| compound | space group | case | experimental value | theory | remark | surface energy σ [J/m2] |
|---|---|---|---|---|---|---|
| WSnTe4 | Imma | (110) surface, 5.6 Å film | - | DFT (PBEsol) | - | 0.23 |
| 2H-AlN | - | (11-20) slab, 7.8 Å film | - | DFT (PBE) | doubtful: it includes the strain energy of another functional's geometry | 2.47 |
| LiFeSSe | P3m1 | (11-20) surface, 5.3 Å film | - | r2SCAN meta-GGA | doubtful | 0.19 |
| rock-salt ZrN | Fm-3m | (110) surface, 9.7 Å film | - | AM05 | doubtful: it includes the strain energy of another functional's geometry | 2.88 |
| ZrO2 | Pnma, orthorhombic | (001) slab, 14.5 Å film | ZrO2 (monoclinic, P21/c): mean surface energy 3.4 J/m² (surface enthalpy, anhydrous surface, averaged over facets, calorimetry on nanoparticles) | r2SCAN meta-GGA | - | 0.86 |
| Li3InGa | R3m | (11-20) surface, 11.5 Å film | - | RPBE | - | 0.64 |
| Co2NiSi6 | I4/mmm | (100) surface, 7.6 Å film | - | PET-OMat-S (machine-learned potential) | - | 1.54 |
| PdNiGe2 | Pmc2_1, orthorhombic | (010) slab, 18.0 Å film | - | DFT (PBEsol) | - | 1.68 |
| Pb2SSe | P4/mmm, tetragonal | (110) slab, 9.0 Å film | - | MS2 | doubtful: it includes the strain energy of another functional's geometry | 0.30 |
| Mg2ZnO3 | Immm, orthorhombic | (001) slab, 13.6 Å film | - | DFT-LDA | doubtful: it includes the strain energy of another functional's geometry | 2.34 |
| Sr3P4 | Fdd2 | (010) surface, 8.6 Å film | - | PET-OMat-S (machine-learned potential) | - | 0.48 |
| GeSiO4 | C222_1, orthorhombic | (110) slab, 15.2 Å film | - | r2SCAN meta-GGA | doubtful: it includes the strain energy of another functional's geometry | 0.99 |
| Fe | Im-3m, cubic | (110) slab, 13.6 Å film | Fe (δ, Im-3m): mean surface energy 2.08 J/m² (at the melting point) | DFT (PBEsol) | doubtful: it includes the strain energy of another functional's geometry | 3.21 |
| α-ZrSi | Pnma, orthorhombic | (100) slab, 6.9 Å film | - | DFT (PBEsol) | - | 2.56 |
| Pt2B | P63/mmc | (10-10) surface, 5.1 Å film | - | DFT (PBE) | - | 1.13 |
| rutile GeO2 | P42/mnm | (001) surface, 4.3 Å film | - | PBEsol+D3(BJ) | doubtful: it includes the strain energy of another functional's geometry | 2.70 |
| Ga5As4Sb | R3m, rhombohedral | (11-20) slab, 8.1 Å film | - | WC | doubtful: it includes the strain energy of another functional's geometry | 0.61 |
| TaVC2 | P4/mmm, tetragonal | (110) slab, 10.9 Å film | - | PET-OMAD-S (machine-learned potential) | - | 1.42 |
| LaNiGa2 | Cmmm | (100) surface, 8.5 Å film | - | DFT (PBE) | - | 1.14 |
| CoGa2 | P4/mmm, tetragonal | (001) slab, 5.7 Å film | - | PET-OMat-S (machine-learned potential) | - | 1.01 |
| Mg2CdHg2S5 | I-4m2 | (100) surface, 6.1 Å film | - | DFT-LDA | doubtful: the cells may differ in a second way, such as a distortion that only some of them made, so their differences needn't come from the stated change | 0.55 |
| B2 MnRh | - | (110) slab, 12.7 Å film | - | DFT (PBE) | doubtful: it includes the strain energy of another functional's geometry | 1.91 |
| InAlZnO4 | R3m, rhombohedral | (11-20) slab, 6.6 Å film | - | DFT (PBE) | - | 0.99 |
| TaNbN2 | P-3m1 | (10-10) surface, 5.0 Å film | - | DFT (PBE) | doubtful: it includes the strain energy of another functional's geometry | 2.08 |